Calculated properties

Within HSE06 hybrid DFT, a titanium atom occupying a tantalum lattice site in monoclinic LaTaO4 (space group P21/c) is found to have a transition level above valence band (+2/+1) of 0.72 eV, a transition level below conduction band (+2/+1) of 4.31 eV, a transition level above valence band (+1/-1) of 1.30 eV, a transition level below conduction band (+1/-1) of 3.73 eV, a transition level above valence band (-1/-2) of 4.42 eV and a transition level below conduction band (-1/-2) of 0.61 eV. The (310) surface of Ta2MoO6 (space group C2/m) (ending in O over O, TaO and Mo) was studied in r2SCAN meta-GGA, where its surface energy equals 1.1 J/m2. A boron-on-beryllium antisite defect in Na2BeB2O5 (space group C2/c) was studied in r²SCAN with HSE06 band edges, where its zero phonon line (hole capture at charge 0) equals 5.18 eV, its relaxation energy (hole capture at charge 0) equals 2.43 eV, its mean phonon energy (hole capture at charge 0) equals 98 meV, its lower bound on the Huang Rhys factor (hole capture at charge 0) equals 24.7, its classical barrier to nonradiative capture (hole capture at charge 0) equals 0.78 eV and its emission peak if radiative (hole capture at charge 0) equals 2.75 eV. Within r²SCAN with HSE06 band edges, Al on Zn's site in ZnV2O6 (space group Pbcn) (remark: further charges may be stable) is found to have an emission width at 300 K (hole capture at charge 0) of 0.53 eV. Within HSE06 hybrid DFT, a fluorine atom occupying a selenium lattice site in olivine-type Ca2SiSe4 (Wyck. 4c, x/a = 0.41, y/b = 0.25, z/c = 0.25) is found to have a transition level above valence band (+1/-1) of 2.19 eV and a transition level below conduction band (+1/-1) of 1.26 eV. The (001) surface of Na2Ni(SO4)2·4H2O (space group P21/c) (ending in O over H) was studied in r²SCAN+U, where its moment within spheres of topmost atoms (Ni) equals 1.73 μB. The (011) surface plane of Pt3B (space group Imm2) (terminated by Pt over B) was studied in r2SCAN meta-GGA, where its work function equals 5.2 eV. Within r2SCAN meta-GGA, CaSnTeO6 (space group P-31c) is found to have a nearest neighbours (Te–O) of 1.93 Å, a nearest neighbours (Sn–O) of 2.07 Å and a nearest neighbours (Ca–O) of 2.40 Å. Within r²SCAN+rVV10, the interchange of one C atom and one N atom in C16H12Ag2N8 (space group P-1) (charge: 0) is found to have an energy to exchange two nearby atoms of 0.93 eV. A neutral nickel monovacancy in Sr3Ni2O6 (space group R-3c) (Wyckoff position 6a at (0, 0, 0.25), Ni-rich limit) was studied in r²SCAN+U, where its change of net moment equals -4 μB. Mg vacancy in MgCd2ZnSe4 (space group I-4) was studied in r²SCAN+rVV10 with HSE06 band edges (remark: further charges may be stable), where its emission width at 300 K (electron capture at charge -1) equals 0.38 eV. The (100) surface plane of sinhalite (MgAlBO4) (terminated by Mg over 2 O, from the bulk band edges) was studied in HSE06 hybrid DFT, where its electron affinity equals -1.8 eV. The (112) surface plane of ScCo2CP (space group Cmcm) (terminated by Co over P) was studied in r2SCAN meta-GGA, where its surface energy equals 1.6 J/m2. A platinum-on-barium antisite defect in Ba4PtTi2O10 (space group Cmce) (Wyckoff position 8f (0, 0.23, 0.1), at the chemical potential limit most favorable to the defect) was studied in r²SCAN with HSE06 band edges, where its formation energy with Fermi level in mid gap equals 2.72 eV. Within r2SCAN meta-GGA, the (100) surface plane of Ca3AlP3 (space group Pnma) (terminated by P over Ca) is found to have an outer atoms move out from slab middle (P) of -0.05 Å. Within r²SCAN with HSE06 band edges, a vanadium atom occupying a magnesium lattice site in anti-bixbyite Mg3N2 (remark: further charges may be stable) is found to have an emission width at 300 K (hole capture at charge +2) of 0.59 eV. Within r²SCAN with HSE06 band edges, an oxygen-on-nitrogen antisite defect in Ba2CaC6O6N6 (space group R-3) is found to have a transition level above valence band (+1/-1) of 4.29 eV and a transition level below conduction band (+1/-1) of 1.74 eV. Within RPA+ on HSE06's orbitals, migration of the hafnium interstitial in zinc-blende ZnSe (+4 charge state) (remark: In r2SCAN a form with the displaced host atom further from the guest, or the host further rearranged, lies up to 0.1 eV below the lowest compact form; this method missed its lab check) is found to have a migration barrier (in all three dimensions) of 0.95 eV. Within r²SCAN with HSE06 band edges, a magnesium monovacancy in MgBeS2 (space group I-42d) (at the allowed chemical potentials that minimize its formation energy) is found to have a formation energy with Fermi level at valence band top (charge +4) of 0.21 eV, a formation energy with Fermi level at valence band top (charge +2) of 0.17 eV, a formation energy with Fermi level at valence band top (charge +1) of 1.32 eV, a formation energy with Fermi level at valence band top (charge 0) of 2.21 eV, a formation energy with Fermi level at valence band top (charge -1) of 3.52 eV and a formation energy with Fermi level at valence band top (charge -2) of 5.63 eV. A magnesium atom occupying an yttrium lattice site in Ba2Y2O5 (space group C2/m) was studied in r²SCAN with HSE06 band edges, where its emission width at 300 K (electron capture at charge 0) equals 0.67 eV. The (01-12) surface plane of Ba4ZrO6 (space group R-3c) (terminated by O over Ba, from the bulk band edges) was studied in r2SCAN meta-GGA, where its electron affinity equals 1.0 eV. The (100) surface plane of Sc3CoIn2 (space group P4/mmm) (terminated by half a layer of Sc over CoIn2) was studied in r2SCAN meta-GGA, where its surface energy equals 1.6 J/m2. Within HSE06 hybrid DFT, a copper divacancy in Cu2O (space group Pn-3m) (remark: shallow levels aren't counted) is found to have a highest stable charge of 0 e and a lowest stable charge of -2 e. A chlorine atom occupying an oxygen lattice site in α-BeO (at the allowed chemical potentials that minimize its formation energy) was studied in r²SCAN with HSE06 band edges, where its formation energy with Fermi level at valence band top (charge +1) equals -1.93 eV, its formation energy with Fermi level at valence band top (charge 0) equals 6.52 eV and its formation energy with Fermi level at valence band top (charge -1) equals 15.00 eV. A random solid solution of RhInGa (Ga content 50%) (space group Pm-3m) was studied in r2SCAN meta-GGA (remark: The cell didn't keep the structure that is given, since it was strained by 4%, so its values are those of a distorted form), where its mean lengths of the given structures bonds (Rh–In) equals 2.74 Å and its mean lengths of the given structures bonds (Rh–Ga) equals 2.65 Å. Within r2SCAN meta-GGA, the (001) surface plane of Sc2Pt (space group Pnma) (terminated by Sc over Pt) is found to have a surface energy of 1.4 J/m2. A titanium monovacancy in CaSc2TiO6 (space group R3) (at the allowed chemical potentials that minimize its formation energy) was studied in r²SCAN with HSE06 band edges, where its formation energy with Fermi level in mid gap equals 3.36 eV. Within r2SCAN meta-GGA, a self-localized electron in Ca2B6O11 (space group P21/c) is found to have a trapping energy of 1.54 eV, a level below conduction band of 4.08 eV and a distortion energy of 2.54 eV. A tellurium monovacancy in Cd2TeSe (space group P-4m2) (at the allowed chemical potentials that minimize its formation energy) was studied in r²SCAN+rVV10 with HSE06 band edges (remark: further charges may be stable), where its formation energy with Fermi level at valence band top (charge +2) equals 0.06 eV, its formation energy with Fermi level at valence band top (charge +1) equals 1.16 eV and its formation energy with Fermi level at valence band top (charge 0) equals 1.53 eV. A vanadium atom occupying a silicon lattice site in Ba2SiSe4 (space group P21/m) was studied in r²SCAN+rVV10 with HSE06 band edges, where its unpaired electrons (charge +1) equals 0.00, its unpaired electrons (charge 0) equals 1, its unpaired electrons (charge -1) equals 2 and its unpaired electrons (charge -2) equals 3. Within r²SCAN with HSE06 band edges, a carbon atom occupying a phosphorus lattice site in Zn2Ge2As3P (space group C2) is found to have a transition level above valence band (0/-1) of 0.02 eV and a transition level below conduction band (0/-1) of 1.33 eV. Within r²SCAN with HSE06 band edges, a fluorine atom occupying an oxygen lattice site in TiSn3O8 (space group Immm) (lattice site 8m, reduced coordinates (0.24, 0, 0.19)) (remark: further charges may be stable) is found to have a zero phonon line (hole capture at charge 0) of 3.04 eV, a relaxation energy (hole capture at charge 0) of 0.80 eV, a mean phonon energy (hole capture at charge 0) of 76 meV, a lower bound on the Huang Rhys factor (hole capture at charge 0) of 10.4, a classical barrier to nonradiative capture (hole capture at charge 0) of 1.58 eV and an emission peak if radiative (hole capture at charge 0) of 2.25 eV.